Simulation summary

Within HSE06 on r2SCAN geometries, an In atom (bonded to 6 O; 3.94 Å from the defect) at an O vacancy (charge +2; the missing O was bonded to 3 In and 1 Ga; nearest metals Ga at 2.1 Å, In at 2.3 Å, In at 2.6 Å, In at 2.6 Å and Ga at 3.3 Å) in reduced-density amorphous InGaZnO₄ (ρ = 5.53 g cm⁻³) (remark: such values missed their lab check, which had only other elements; a learned potential made the glass; includes a lasting rearrangement of the glass) is found to have a C_Q (e²qQ/h) of ¹¹⁵In of 139 MHz.